Fe2Ga2Te5 (space group #75); r2SCAN+rVV10; V/N: 29.5 Å³/atom
CoPd7Si4 (space group #174); DFT-r2SCAN; theoretical density: 9.09 g/cm3; decomposition energy ΔE_d (compound minus competing phases): 55 meV/atom; energy of cohesion: 4.92 eV/atom; density of states at the Fermi level: 0.25 per eV per atom